RPBE//rev-vdW-DF2 predicts that the reaction CoH(PF3)4* → CoH(PF3)3* + PF3* on Co/Si-terminated CoSi(100) precovered with 3.8 I per nm² (1.56 nm² cell) (remark: the search may have missed a lower arrangement of the layer) has a transition-state level on the energy profile, with the gas-phase reactant as zero of 3.04 eV.

RPBE//rev-vdW-DF2 predicts that CH3OH(ads) → CH3O(ads) + H(ads) on Mo(321) at an I precoverage of 6.3 nm⁻² (simulation cell of 1.11 nm² in the surface plane) (remark: the layer rearranges into a higher form than its reference, and a lower one may exist; any barrier to entering the layer is left out) has a transition-state level on the energy profile, with the gas-phase reactant as zero of 0.82 eV.

RPBE//rev-vdW-DF2 gives Ti(CH3)Cl3* dissociation to Ti(CH2)Cl3* + H* on the (110) face of Al-terminated Al3Ti carrying 3.6 CH3CH(CH2)CH3 per nm² (simulation cell of 1.4 nm² in the surface plane) (remark: a lower path may have been missed) a transition-state level on the energy profile, with the gas-phase reactant as zero of 2.71 eV.

r2SCAN+rVV10//rev-vdW-DF2 predicts that the reaction HCl* → Cl* + H* on Si-terminated IrSi(011) (axes b < a < c) precovered with 8.9 Cl per nm² (simulation cell of 1.57 nm² in the surface plane) (remark: the same calculation in rev-vdW-DF2 missed its lab check on clean surfaces' barriers; any barrier to entering the layer is left out) has a transition-state level on the energy profile, with the gas-phase reactant as zero of -0.16 eV.

RPBE//rev-vdW-DF2 gives SiHCl3(ads) → SiCl3(ads) + H(ads) on clean Si-terminated ZrSi2(021), axes c < a < b a transition-state level on the energy profile, with the gas-phase reactant as zero of 0.68 eV.

rev-vdW-DF2 gives the reaction Ru(cymene)(chd)* → Ru(cymene)* + chd* on Ru(0001) precovered with 10.1 H per nm² (1.59 nm² cell, chd: 1,3-cyclohexadiene, cymene: p-cymene) (remark: this method missed its lab check on clean surfaces' barriers; the layer rearranges into a higher form than its reference, and a lower one may exist; the search may have missed a lower arrangement of the layer; the path may rise further; any barrier to entering the layer is left out; only an estimate, as no saddle converged) a transition-state level on the energy profile, with the gas-phase reactant as zero of -0.20 eV.

RPBE//rev-vdW-DF2 gives SiH3CH3* → SiH2CH3* + H* on CoSi2(111), Si-terminated, 0.7 iPr-DAD nm⁻² precoverage (1.49 nm² cell, iPr-dad: 1,4-diisopropyl-1,4-diazabutadiene) (remark: any barrier to entering the layer is left out; DFT didn't follow the whole path; an earlier saddle may be higher) a transition-state level on the energy profile, with the gas-phase reactant as zero of 0.45 eV.

optB88-vdW//rev-vdW-DF2 gives the reaction Ru(chd)(CO)3* → Ru(CO)3* + chd* on Al-terminated RuAl(100) precovered with 14.9 Al per nm² (1.61 nm² cell, chd: 1,3-cyclohexadiene) (remark: the same calculation in rev-vdW-DF2 missed its lab check on clean surfaces' barriers; the layer is metastable; DFT didn't follow the whole path) a transition-state level on the energy profile, with the gas-phase reactant as zero of -0.88 eV.

RPBE//rev-vdW-DF2 gives the WSi2(112) surface reaction WOCl4* → WOCl3* + Cl* (tetragonal structure, Si-terminated slab, 6.4 at./nm² of preadsorbed Cl) (simulation cell of 1.24 nm² in the surface plane) (remark: the layer has a lower arrangement that the search missed; the surface itself rearranges; may include a further rebuilding of the surface; any barrier to entering the layer is left out; only an estimate, as no saddle converged) a transition-state level on the energy profile, with the gas-phase reactant as zero of 1.54 eV.

RPBE//rev-vdW-DF2 predicts that the reaction Ti(N(CH3)2)2Cl2* → Ti(N(CH3)2)Cl2* + N(CH3)2* on Si-terminated C54-TiSi2(111) precovered with 7.3 CH3 per nm² (simulation cell of 1.36 nm² in the surface plane) (remark: the layer has a lower arrangement that the search missed; the surface itself rearranges; counts from the reactant's rearranged layer; the top may be too high, as its layer is in a higher form than the reactant's; may include a further rebuilding of the surface; a lower path, on which other bonds change too, may exist) has a transition-state level on the energy profile, with the gas-phase reactant as zero of 6.13 eV.

RPBE//rev-vdW-DF2 gives the Si3H8* → SiH3SiH2* + SiH3* step on Si-terminated TaSi2(10-12) already holding 7.9 CH3* per nm² (simulation cell of 1.53 nm² in the surface plane) (remark: the layer has a lower arrangement that the search missed; the surface itself rearranges; counts from the reactant's rearranged layer; the top may be too high, as its layer is in a higher form than the reactant's; any barrier to entering the layer is left out; further bonds break past the saddle) a transition-state level on the energy profile, with the gas-phase reactant as zero of 2.52 eV.

RPBE//rev-vdW-DF2 predicts that the reaction Al(hfac)Cl2* → Al(hfac)Cl* + Cl* on Al/Cu-terminated θ-CuAl2(101) (hfac: hexafluoroacetylacetonate) (remark: an earlier saddle may be higher) has a transition-state level on the energy profile, with the gas-phase reactant as zero of 0.33 eV.